{"formula": "rhombohedral HfZrCN", "sg": "R3m, No. 160", "xc": "r2SCAN", "mass per unit volume [g cm⁻³]": 9.97, "E_hull (compound itself excluded from the hull) [meV/atom]": 8, "E_coh [eV per atom]": 7.66, "Fermi-level density of states [per eV per atom]": 0.23}
{"formula": "half-Heusler yttrium palladium bismuthide", "xc": "r2SCAN", "mass per unit volume [g cm⁻³]": 8.99, "E_hull (compound itself excluded from the hull) [meV/atom]": -144, "E_coh [eV per atom]": 4.55}
{"formula": "Ca5Al2Bi6", "sg": "Pbam", "xc": "r2SCAN+rVV10", "mass per unit volume [g cm⁻³]": 6.32, "E_hull (compound itself excluded from the hull) [meV/atom]": -6, "E_coh [eV per atom]": 3.36, "Fermi-level density of states [per eV per atom]": 0.18}
{"formula": "Rb3CoI5", "sg": "Pnma", "xc": "r2SCAN+U+rVV10", "mass per unit volume [g cm⁻³]": 4.16, "E_hull (compound itself excluded from the hull) [meV/atom]": -3}
{"formula": "monoclinic TbFeGe2", "sg": "P2_1/m, No. 11", "xc": "r2SCAN", "mass per unit volume [g cm⁻³]": 8.18, "Fermi-level density of states [per eV per atom]": 0.48}
{"formula": "tetragonal Ba2HCl2F", "sg": "P4/nmm, No. 129", "xc": "r2SCAN", "mass per unit volume [g cm⁻³]": 4.33, "E_hull (compound itself excluded from the hull) [meV/atom]": 0, "E_coh [eV per atom]": 4.40}
{"formula": "monoclinic C4HN5", "sg": "P2_1/c, No. 14", "xc": "r2SCAN+D4", "mass per unit volume [g cm⁻³]": 1.60, "E_hull (compound itself excluded from the hull) [meV/atom]": 456}
{"formula": "Cu2HgSiTeS3", "sg": "Cm", "xc": "r2SCAN", "mass per unit volume [g cm⁻³]": 5.66, "E_hull (compound itself excluded from the hull) [meV/atom]": 91, "E_coh [eV per atom]": 3.38}